Relaxed structures from a DFT study of Ga on As's site near the interface of Al2O3 on In0.5Ga0.5As(110)

They can include metastable forms and reference structures, such as a clean host or a free molecule. Learned potentials proposed many of the starting structures, and made any amorphous part.

A periodic cell (Al60As53Ga31H4In24O90, charge -1, net moment 1 μB), relaxed in HSE06:
262
Lattice="11.849 0 0 0 12.4576 0 0.4713 -0.3127 30.4117" pbc="T T T"
As 1.667 4.131 0.141
As 1.642 8.228 0.187
As 7.372 8.26 0.185
As 1.646 12.438 0.305
As 7.825 4.135 0.433
Ga 3.116 6.191 0.485
Ga 9.086 1.901 0.645
Ga 8.909 6.452 0.663
Ga 8.959 10.023 0.726
Ga 2.75 10.297 0.813
As 7.761 12.275 0.825
Ga 2.781 2.099 0.859
H 8.582 12.288 2.101
In 0.25 4.127 2.352
In 0.298 8.214 2.439
In 6.137 4.161 2.505
As 10.463 6.194 2.549
In 6.082 8.209 2.475
In 0.194 12.357 2.494
As 10.515 2.028 2.617
As 4.484 2.111 2.613
As 4.463 6.162 2.575
As 10.477 10.239 2.633
As 4.431 10.255 2.598
In 5.866 12.393 2.699
Ga 9.032 2.011 4.641
As 1.715 4.111 4.566
As 7.689 4.098 4.613
Ga 9.064 6.179 4.63
As 1.761 8.21 4.616
As 7.658 8.234 4.583
As 1.75 12.39 4.619
Ga 3.091 2.046 4.686
Ga 3.152 6.147 4.655
Ga 3.096 10.299 4.687
Ga 9.024 10.306 4.652
As 7.628 12.393 4.661
In 0.153 -0.061 6.699
As 4.478 2.02 6.737
As 10.399 2.004 6.704
In 0.142 4.086 6.666
In 6.095 4.084 6.71
As 4.494 6.15 6.716
As 10.4 6.161 6.709
In 0.142 8.235 6.677
In 6.086 8.226 6.692
As 4.496 10.309 6.712
As 10.402 10.321 6.698
In 6.074 -0.057 6.773
As 1.737 -0.065 8.778
As 7.672 -0.063 8.829
Ga 3.095 2.022 8.809
Ga 9.047 2.007 8.8
As 1.718 4.087 8.759
As 7.677 4.079 8.793
Ga 3.098 6.158 8.763
Ga 9.045 6.16 8.803
As 1.73 8.237 8.754
As 7.679 8.235 8.77
Ga 3.104 10.311 8.762
Ga 9.04 10.318 8.774
As 4.485 6.151 10.799
As 4.497 10.308 10.789
As 10.404 10.312 10.823
In 6.053 -0.05 10.905
In 12.006 -0.066 10.88
As 4.459 2.013 10.879
As 10.403 2.009 10.87
In 6.073 4.075 10.877
In 12.011 4.072 10.884
As 10.413 6.151 10.873
In 6.074 8.224 10.851
In 12.007 8.237 10.864
Ga 8.958 10.337 12.839
As 1.77 -0.1 12.941
Ga 9.012 2.012 12.948
As 1.764 4.072 12.944
Ga 3.125 6.139 12.859
Ga 9.024 6.161 12.949
As 1.774 8.235 12.913
As 7.644 8.221 12.938
Ga 3.172 10.307 12.869
As 7.629 -0.039 12.979
Ga 3.136 1.992 13
As 7.635 4.095 12.976
In 11.893 -0.103 14.927
As 10.508 2.072 14.917
As 10.307 10.293 14.853
As 4.618 10.368 14.861
As 4.396 6.145 14.96
As 10.452 6.143 14.977
In 6.024 8.185 15.021
In 11.957 8.299 14.957
As 4.5 1.934 15.103
In 5.993 4.048 15.057
In 0.288 4.104 15.144
In 6.28 -0.026 15.268
Ga 2.644 6.491 16.734
Ga 3.072 10.287 16.74
As 1.709 -0.123 16.922
As 7.897 3.878 16.934
Ga 8.944 10.29 16.912
Ga 2.86 2.022 17.027
Ga 9 6.066 16.973
As 1.408 8.515 17.146
Ga 9.559 1.868 17.196
As 7.575 8.104 17.169
Ga 1.742 4.218 17.299
As 7.84 0.016 17.414
H 4.05 10.392 17.989
H 7.115 3.972 18.224
O 3.771 6.746 18.267
O 10.324 9.99 18.302
O 10.833 2.826 18.422
O 9.897 5.543 18.876
O 3.466 1.346 19.004
O 10.457 0.476 19.062
O 4.967 4.049 19.146
Al 11.237 4.433 19.129
Al 3.728 5.266 19.233
Al 10.972 11.345 19.219
Al 2.117 0.125 19.301
Al 3.877 7.838 19.609
Al 7.021 8.45 19.625
O 5.168 9.024 19.627
Al 9.717 9.113 19.732
O 8.026 9.881 19.687
O 0.772 11.174 19.754
Al 11.16 1.814 19.94
O 8.738 7.677 19.906
Al 3.995 2.683 19.998
O 6.247 11.571 20.083
O 2.76 4.083 20.219
O 1.095 1.359 20.271
Al 8.944 6.038 20.272
Al 4.84 10.613 20.345
O 3.179 11.232 20.264
Al 6.191 4.032 20.42
O 2.282 8.339 20.357
O 5.932 2.317 20.47
O 7.297 5.399 20.542
O 0.673 5.697 20.456
O 4.448 6.44 20.522
Al 1.859 10.078 20.526
O 10.848 3.587 20.737
O 11.266 8.533 20.683
Al 6.284 0.683 20.767
O 10.047 10.731 20.777
Al 8.066 11.201 20.769
Al 0.771 7.39 20.913
O 8.016 0.52 21.128
O 6.662 7.936 21.402
Al 1.668 4.617 21.486
Al 5.87 6.322 21.595
O 10.654 1.194 21.694
O 3.524 2.18 21.709
Al 1.839 1.796 21.791
O 9.79 5.934 21.887
O 5.43 4.502 21.958
Al 11.164 9.946 21.976
O 5.209 0.418 22.088
O 4.962 10.191 22.126
Al 8.999 1.408 22.229
O 1.17 9.949 22.154
Al 10.177 4.201 22.252
O 7.732 10.477 22.403
O 1.104 3.208 22.513
O 8.721 3.136 22.627
Al 6.43 9.246 22.553
O 2.592 5.431 22.746
O 0.549 7.089 22.73
O 1.401 0.513 22.967
Al 4.803 1.988 22.998
Al 10.609 7.157 23.002
Al 11.456 0.425 23.055
O 5.151 6.604 23.174
O 10.406 8.885 23.194
Al 4.742 11.613 23.246
Al 4.294 5.031 23.343
O 11.029 11.245 23.3
O 8.92 0.438 23.715
O 11.104 4.385 23.728
Al 1.942 9.67 23.716
O 2.864 8.188 23.848
O 6.428 1.973 23.901
Al 1.939 6.624 23.923
Al 7.935 11.387 23.947
Al 7.578 3.302 24.116
O 4.264 3.426 24.07
O 3.179 10.909 24.135
O 4.078 0.746 24.178
O 6.116 8.728 24.19
O 6.238 11.695 24.201
Al 0.448 2.998 24.29
O 11.164 1.56 24.369
Al 4.499 7.651 24.412
Al 2.333 0.571 24.487
O 10.108 6.714 24.626
Al 10.702 10.047 24.599
O 6.926 4.755 24.674
O 3.573 6.035 24.924
O 0.681 9.697 24.919
O 2.043 2.243 24.965
O 8.851 10.288 24.96
Al 9.492 1.283 25.221
Al 5.992 0.688 25.263
Al 11.216 5.338 25.261
O 8.802 2.916 25.356
O 0.885 6.399 25.399
Al 3.678 2.784 25.585
O 12.077 3.843 25.853
Al 6.532 8.501 25.903
O 2.04 -0.191 26.044
O 7.698 0.477 25.961
Al 3.3 11.029 25.971
O 7.506 7.008 26.084
O 4.801 8.175 26.132
Al 9.255 7.028 26.152
O 5.004 1.804 26.348
Al 6.834 5.306 26.3
O 4.904 11.45 26.316
O 10.756 10.314 26.378
Al 3.765 5.613 26.646
O 2.98 3.987 26.745
O 10.177 5.643 26.756
O 2.503 9.714 26.829
Al 0.639 9.947 26.769
Al 8.966 10.096 26.78
O 10.071 1.409 26.872
O 7.12 9.811 26.922
O 5.355 5.439 27.083
Al 1.167 6.816 27.142
Al 8.963 3.04 27.154
Al 1.307 3.667 27.245
O 9.435 8.367 27.277
O 2.882 6.965 27.439
O 7.71 4.295 27.494
Al 3.719 8.569 27.519
O 12.137 8.275 27.581
Al 7.902 0.334 27.719
Al 5.738 10.725 27.687
Al 1.748 0.322 27.821
O 0.93 1.977 27.816
O 0.727 5.267 27.945
O 0.487 11.461 27.954
O 9.057 11.463 27.972
Al 4.952 1.203 28.084
O 3.38 0.561 28.25
Al 11.072 1.851 28.228
O 6.269 -0.134 28.296
O 8.034 1.977 28.278
O 10.389 3.5 28.304
Al 10.841 5.202 28.337
O 4.727 9.573 28.487
Al 10.649 8.249 28.609
Al 10.709 11.477 28.767
Al 6.946 3.303 28.866
O 5.429 2.551 29.039
O 10.504 6.6 29.337
O 10.691 0.703 29.488
O 10.575 9.809 29.474
H 4.661 5.89 29.745

A periodic cell (Al60As53Ga31H4In24O90, charge -2), relaxed in HSE06:
262
Lattice="11.849 0 0 0 12.4576 0 0.4713 -0.3127 30.4117" pbc="T T T"
As 1.659 4.121 0.144
As 1.632 8.218 0.19
As 7.374 8.258 0.174
As 1.642 12.426 0.304
As 7.824 4.138 0.432
Ga 3.105 6.181 0.486
Ga 9.087 1.903 0.631
Ga 8.912 6.451 0.653
Ga 8.957 10.027 0.713
Ga 2.753 10.286 0.8
As 7.76 12.277 0.818
Ga 2.771 2.087 0.854
H 8.576 12.292 2.096
In 0.241 4.123 2.352
In 0.288 8.213 2.44
In 6.128 4.158 2.495
As 10.456 6.192 2.546
In 6.079 8.205 2.464
In 0.187 12.35 2.49
As 10.507 2.023 2.609
As 4.476 2.107 2.604
As 4.456 6.16 2.571
As 4.425 10.248 2.59
As 10.465 10.236 2.628
In 5.858 12.388 2.689
Ga 9.017 2.007 4.629
As 1.703 4.109 4.562
As 7.673 4.095 4.603
Ga 3.139 6.146 4.65
Ga 9.05 6.176 4.623
As 1.748 8.209 4.613
As 7.642 8.231 4.578
Ga 9.008 10.303 4.647
As 1.737 12.386 4.614
Ga 3.077 2.043 4.678
Ga 3.084 10.296 4.681
As 7.612 12.389 4.653
In 0.134 -0.065 6.695
As 4.455 2.018 6.727
As 10.38 2.002 6.689
In 0.123 4.084 6.661
In 6.072 4.083 6.699
As 4.472 6.149 6.711
As 10.379 6.159 6.701
In 0.121 8.234 6.673
In 6.067 8.224 6.69
As 4.475 10.307 6.708
As 10.38 10.318 6.693
In 6.052 -0.06 6.766
As 1.709 -0.068 8.775
As 7.644 -0.064 8.821
Ga 3.068 2.019 8.803
Ga 9.021 2.005 8.784
As 1.692 4.087 8.752
As 7.651 4.077 8.775
Ga 3.07 6.159 8.76
Ga 9.018 6.159 8.797
As 1.7 8.238 8.75
As 7.651 8.235 8.768
Ga 3.078 10.31 8.762
Ga 9.013 10.318 8.773
As 10.371 2.006 10.844
As 4.453 6.154 10.789
As 4.461 10.308 10.79
As 10.362 10.315 10.826
In 6.022 -0.053 10.903
In 11.973 -0.07 10.883
As 4.426 2.009 10.864
In 6.036 4.074 10.857
In 11.977 4.072 10.881
As 10.378 6.152 10.862
In 6.042 8.225 10.856
In 11.967 8.241 10.861
As 1.719 -0.1 12.948
Ga 8.98 2.01 12.926
As 1.733 4.075 12.924
As 7.595 4.09 12.943
Ga 3.088 6.148 12.857
Ga 8.985 6.154 12.947
As 1.728 8.236 12.902
As 7.607 8.219 12.942
Ga 3.123 10.309 12.875
Ga 8.911 10.34 12.854
As 7.58 -0.034 12.983
Ga 3.093 1.99 12.989
As 10.478 2.096 14.87
As 10.281 10.281 14.853
As 4.567 10.358 14.866
In 11.84 -0.096 14.958
In 5.897 4.072 14.984
As 10.419 6.108 14.957
As 4.329 6.167 14.964
In 5.98 8.178 15.033
In 11.913 8.267 14.96
As 4.417 1.955 15.099
In 0.33 4.106 15.178
In 6.192 -0.017 15.27
Ga 2.994 10.257 16.735
As 7.779 3.901 16.84
Ga 2.547 6.369 16.766
As 1.704 -0.093 16.903
Ga 8.935 10.259 16.924
Ga 2.707 2.165 16.993
Ga 8.969 6.042 16.964
Ga 9.357 1.88 17.061
As 1.371 8.464 17.133
As 7.555 8.09 17.169
As 7.785 -0.024 17.391
Ga 1.45 4.268 17.547
H 3.955 10.326 18.005
H 7.016 3.949 18.141
O 3.73 6.734 18.275
O 10.329 9.934 18.31
O 10.48 2.677 18.4
O 9.823 5.484 18.794
Al 11.129 4.268 18.878
O 3.459 1.359 19.013
O 10.427 0.359 19.138
O 4.976 4.063 19.148
Al 11.021 11.274 19.212
Al 2.124 0.154 19.28
Al 3.728 5.279 19.272
Al 3.898 7.853 19.591
Al 7.044 8.445 19.63
O 5.198 9.036 19.631
O 8.051 9.87 19.711
O 0.825 11.151 19.734
Al 9.739 9.086 19.762
Al 11.083 1.762 19.91
O 8.759 7.652 19.895
Al 4.007 2.681 19.995
O 6.282 11.575 20.091
O 1.06 1.349 20.246
Al 8.975 6.009 20.244
O 2.811 4.081 20.265
O 3.228 11.277 20.293
Al 6.197 4.044 20.421
O 2.348 8.403 20.383
Al 4.874 10.621 20.361
O 5.946 2.326 20.477
O 7.316 5.398 20.546
O 4.485 6.464 20.521
O 10.859 3.585 20.64
O 0.836 5.814 20.589
Al 1.924 10.123 20.557
O 11.286 8.521 20.739
Al 6.313 0.69 20.765
O 10.071 10.695 20.798
Al 8.116 11.207 20.772
Al 0.858 7.462 20.996
O 8.041 0.529 21.136
O 6.695 7.944 21.415
Al 1.716 4.646 21.51
Al 5.898 6.332 21.6
O 10.66 1.22 21.712
Al 1.831 1.805 21.749
O 3.53 2.157 21.71
O 9.843 5.936 21.858
O 5.452 4.513 21.971
Al 11.18 9.942 22
O 5.256 0.429 22.102
O 4.995 10.202 22.146
Al 9.008 1.431 22.236
Al 10.254 4.2 22.185
O 1.191 9.964 22.169
O 7.756 10.493 22.416
O 1.117 3.212 22.501
O 8.762 3.165 22.618
Al 6.461 9.254 22.563
O 2.623 5.42 22.816
O 0.594 7.18 22.822
O 1.414 0.526 22.953
Al 4.819 2.002 22.981
Al 10.641 7.171 22.989
Al 11.472 0.435 23.051
O 5.18 6.619 23.183
O 10.406 8.897 23.225
O 11.046 11.256 23.316
Al 4.772 11.63 23.259
Al 4.33 5.042 23.367
O 8.934 0.457 23.724
O 11.137 4.394 23.703
Al 1.958 9.669 23.727
O 6.467 2.01 23.884
O 2.904 8.205 23.886
Al 1.972 6.639 23.958
Al 7.957 11.403 23.952
Al 7.623 3.342 24.096
O 4.295 3.429 24.075
O 3.184 10.931 24.132
O 4.106 0.762 24.177
O 6.149 8.741 24.207
O 6.263 11.723 24.23
Al 0.475 3.006 24.269
O 11.19 1.567 24.372
Al 4.537 7.659 24.432
Al 2.357 0.57 24.467
O 10.128 6.709 24.613
Al 10.718 10.06 24.615
O 6.939 4.77 24.684
O 0.7 9.712 24.934
O 2.064 2.242 24.963
O 3.629 6.05 24.959
O 8.867 10.314 24.982
Al 6.055 0.759 25.23
Al 9.525 1.308 25.216
Al 11.241 5.342 25.242
O 8.832 2.941 25.353
O 0.917 6.395 25.426
Al 3.696 2.778 25.576
O 12.095 3.847 25.839
Al 6.561 8.511 25.919
O 2.059 -0.182 26.038
O 7.724 0.519 25.968
Al 3.301 11.02 25.967
O 7.53 7.013 26.091
Al 9.281 7.027 26.141
O 4.836 8.179 26.157
O 5.032 1.803 26.343
Al 6.854 5.314 26.312
O 4.898 11.39 26.343
O 10.774 10.312 26.4
O 3.006 3.985 26.745
Al 3.8 5.612 26.673
O 10.205 5.646 26.749
O 2.516 9.707 26.843
Al 0.657 9.943 26.78
Al 8.982 10.099 26.794
O 10.095 1.425 26.872
O 7.143 9.81 26.953
O 5.387 5.434 27.123
Al 8.985 3.043 27.153
Al 1.327 3.668 27.223
Al 1.194 6.813 27.16
O 9.454 8.363 27.273
O 7.736 4.298 27.496
O 2.91 6.964 27.464
Al 3.743 8.572 27.534
O 12.157 8.271 27.592
Al 7.911 0.342 27.72
Al 5.745 10.711 27.71
Al 1.766 0.333 27.801
O 0.947 1.984 27.811
O 0.751 5.258 27.953
O 0.509 11.469 27.954
O 9.072 11.476 27.974
Al 4.968 1.2 28.076
Al 11.092 1.86 28.231
O 6.281 -0.136 28.297
O 3.389 0.58 28.255
O 8.055 1.982 28.285
O 10.404 3.506 28.312
Al 10.863 5.204 28.331
O 4.743 9.559 28.533
Al 10.664 8.248 28.607
Al 10.727 11.483 28.758
Al 6.96 3.308 28.858
O 5.446 2.55 29.029
O 10.516 6.597 29.336
O 10.706 0.708 29.486
O 10.583 9.813 29.467
H 4.648 5.88 29.747

A periodic cell (Al60As54Ga30H4In24O90), relaxed in r2SCAN:
262
Lattice="11.849 0 0 0 12.4576 0 0.4713 -0.3127 30.4117" pbc="T T T"
As 1.618 4.109 0.117
As 7.35 8.271 0.146
As 1.598 8.21 0.158
As 1.589 12.401 0.322
As 7.835 4.17 0.46
Ga 3.063 6.164 0.455
Ga 9.074 1.919 0.636
Ga 8.899 6.484 0.652
Ga 8.916 10.05 0.71
Ga 2.723 2.067 0.812
Ga 2.702 10.27 0.803
As 7.722 12.296 0.785
H 8.517 12.314 2.074
In 0.201 4.106 2.326
In 0.254 8.2 2.411
In 6.035 8.18 2.421
In 6.085 4.136 2.468
As 4.407 6.135 2.545
As 10.425 6.181 2.544
In 0.124 12.318 2.494
As 10.471 2.007 2.623
As 4.426 2.085 2.571
As 4.38 10.222 2.582
As 10.41 10.206 2.635
In 5.812 12.367 2.649
As 1.671 4.068 4.538
Ga 3.035 2 4.641
Ga 8.964 1.963 4.608
As 7.63 4.05 4.584
Ga 3.098 6.104 4.619
Ga 9 6.131 4.594
As 1.719 8.17 4.585
As 7.595 8.182 4.551
Ga 8.95 10.255 4.63
As 1.705 12.342 4.601
As 7.566 12.345 4.628
Ga 3.045 10.254 4.666
In 11.924 4.019 6.615
In 6.018 8.156 6.65
In 11.921 8.169 6.616
As 10.335 1.933 6.661
As 4.402 1.952 6.706
In 6.02 4.016 6.66
As 4.421 6.083 6.691
As 10.331 6.093 6.67
As 4.427 10.239 6.703
As 10.328 10.251 6.673
In 6 12.333 6.723
In 11.936 12.321 6.661
Ga 8.969 1.917 8.719
As 1.648 4 8.72
As 7.609 3.987 8.741
Ga 3.02 6.073 8.722
Ga 8.965 6.07 8.736
As 7.611 8.147 8.735
As 1.658 8.15 8.701
Ga 3.029 10.218 8.74
Ga 8.965 10.231 8.73
Ga 3.011 1.93 8.763
As 1.668 12.297 8.752
As 7.603 12.306 8.781
As 4.367 1.897 10.838
As 10.328 1.887 10.779
In 5.979 3.955 10.795
In 11.924 3.969 10.819
As 4.406 6.041 10.761
As 10.322 6.043 10.807
In 5.999 8.115 10.806
In 11.912 8.132 10.776
As 4.412 10.191 10.784
As 10.308 10.212 10.795
In 5.964 12.294 10.829
In 11.938 12.27 10.846
Ga 8.909 1.86 12.792
Ga 3.069 6.027 12.82
Ga 8.9 6.012 12.832
As 1.699 8.099 12.813
Ga 8.857 10.23 12.794
As 1.702 3.949 12.881
As 7.541 3.944 12.895
As 7.565 8.097 12.904
Ga 3.089 10.158 12.86
As 1.719 12.229 12.917
As 7.486 12.286 12.947
Ga 3.059 1.874 12.955
As 10.458 1.855 14.739
As 10.312 5.973 14.842
In 11.817 8.096 14.764
As 10.248 10.156 14.781
As 4.321 6.043 14.943
In 11.898 12.154 14.936
In 5.944 3.976 15.001
In 11.993 3.984 14.981
In 6.027 8.037 15.046
As 4.429 10.105 14.95
As 4.406 1.886 15.084
In 6.005 12.226 15.178
Ga 8.832 1.582 16.459
Ga 2.516 6.244 16.662
Ga 2.743 9.868 16.733
As 7.878 3.827 16.867
Ga 8.953 10.142 16.852
As 1.751 12.194 16.943
Ga 2.814 1.965 17.001
Ga 9.152 6.028 17
As 1.051 8.138 17.053
As 7.609 7.98 17.174
As 1.387 4.074 17.259
As 7.603 12.194 17.308
H 7.103 3.602 18.14
H 3.529 9.411 18.144
O 3.542 6.62 18.237
O 10.34 10.105 18.254
O 10.103 5.676 18.62
O 3.448 1.474 18.893
O 10.851 0.706 19.012
O 5.066 4.106 19.094
Al 11.088 11.463 19.137
Al 2.29 0.041 19.31
Al 3.911 7.986 19.345
Al 11.366 4.716 19.445
Al 3.913 5.371 19.397
O 5.344 9.076 19.548
O 0.885 11.074 19.628
Al 7.166 8.424 19.658
Al 9.831 9.126 19.693
O 8.151 9.878 19.749
O 8.889 7.63 19.807
Al 4.071 2.748 19.971
O 0.349 3.324 20.117
O 6.389 11.627 20.108
Al 11.627 1.687 20.184
O 2.885 4.181 20.188
O 3.346 11.196 20.171
Al 9.088 5.949 20.262
O 2.338 8.353 20.318
O 6.008 2.335 20.407
Al 6.294 4.062 20.388
O 0.632 5.805 20.442
O 4.638 6.658 20.375
Al 5.02 10.602 20.372
O 7.343 5.468 20.475
Al 1.97 10.081 20.517
O 1.391 0.981 20.55
O 9.97 4.359 20.652
O 11.342 8.655 20.671
O 10.163 10.913 20.723
Al 6.402 0.729 20.827
Al 8.219 11.247 20.801
Al 0.823 7.481 20.95
O 8.151 0.6 21.134
Al 1.549 4.453 21.329
O 6.814 7.985 21.424
Al 5.962 6.396 21.551
O 3.655 2.243 21.702
O 10.786 1.38 21.775
O 5.427 4.573 21.857
Al 2.037 1.728 21.975
Al 11.245 10.091 21.953
O 5.295 0.45 22.12
O 9.605 6.276 22.115
O 1.266 10.054 22.144
O 5.081 10.211 22.13
Al 9.085 1.537 22.256
Al 9.887 4.523 22.4
O 7.841 10.556 22.431
O 1.173 3.129 22.595
O 2.516 5.407 22.638
Al 6.569 9.285 22.576
O 8.661 3.212 22.737
O 0.553 7.2 22.738
Al 4.873 2.012 23.056
O 5.136 6.645 23.088
Al 10.618 7.342 23.084
O 1.492 0.513 23.158
Al 11.546 0.532 23.152
Al 4.247 5.069 23.235
O 10.46 9.058 23.18
O 11.082 11.363 23.3
Al 4.807 11.62 23.27
O 8.973 0.541 23.733
O 11.083 4.49 23.709
Al 2.012 9.715 23.72
O 2.889 8.204 23.796
Al 1.951 6.637 23.86
O 6.445 1.985 23.993
Al 7.998 11.482 23.978
O 4.308 3.486 24.053
O 4.107 0.766 24.194
Al 7.569 3.32 24.223
O 6.197 8.73 24.183
O 3.327 10.852 24.179
O 6.289 11.711 24.235
Al 0.459 3.086 24.305
Al 4.534 7.687 24.362
O 11.207 1.64 24.459
Al 10.761 10.158 24.608
Al 2.393 0.688 24.652
O 6.974 4.824 24.704
O 10.203 6.899 24.73
O 3.592 6.06 24.862
O 0.746 9.799 24.92
O 8.91 10.38 24.985
O 2.102 2.349 25.077
Al 9.523 1.339 25.28
Al 11.241 5.436 25.273
Al 5.991 0.665 25.352
O 8.828 2.968 25.431
O 0.939 6.449 25.387
Al 3.755 2.913 25.624
O 12.087 3.928 25.855
Al 6.566 8.555 25.91
O 7.738 0.501 25.998
Al 3.387 11.039 25.987
O 2.146 -0.164 26.136
O 7.555 7.082 26.131
O 4.82 8.24 26.096
Al 9.302 7.116 26.233
Al 6.883 5.387 26.329
O 5.023 1.866 26.393
O 10.81 10.374 26.394
O 4.969 11.571 26.36
Al 3.798 5.698 26.606
O 3.026 4.086 26.775
O 10.197 5.689 26.79
Al 0.69 10.007 26.782
Al 9.016 10.162 26.804
O 10.093 1.441 26.938
O 2.553 9.757 26.856
O 7.159 9.876 26.924
O 5.383 5.531 27.071
Al 1.208 6.871 27.13
Al 9.001 3.12 27.215
Al 1.347 3.717 27.228
O 2.922 7.024 27.428
O 9.473 8.45 27.357
O 7.741 4.379 27.54
Al 3.769 8.609 27.517
O 12.178 8.329 27.586
Al 5.805 10.794 27.724
Al 7.965 0.398 27.76
O 0.973 2.021 27.821
Al 1.807 0.363 27.896
O 0.771 5.324 27.945
O 0.526 11.511 27.983
O 9.105 11.509 28.018
Al 4.992 1.279 28.143
O 6.322 -0.063 28.345
Al 11.122 1.902 28.269
O 8.05 2.05 28.31
O 10.434 3.553 28.348
O 3.424 0.645 28.378
Al 10.895 5.256 28.364
O 4.778 9.623 28.48
Al 10.718 8.306 28.656
Al 10.758 11.525 28.814
Al 6.967 3.383 28.897
O 5.445 2.645 29.081
O 10.546 6.649 29.374
O 10.726 0.756 29.535
O 10.624 9.86 29.532
H 4.61 5.869 29.726
